Computed values

Calculations on CsTaN2 (100) [I-42d] with r2SCAN+rVV10 yield a surface energy of 1.75 J/m².

With r2SCAN, we obtain for NiPdCuIn (100) [Pmmm] (spin-paired calculation) a surface energy of 1.63 J/m².